Crystal, Symmetry, Functional, Remark, Highest zone-center phonon frequency [cm⁻¹]
ClHoIn2O4, P4/mmm, SevenNet-0 (machine-learned potential), without LO-TO splitting, 551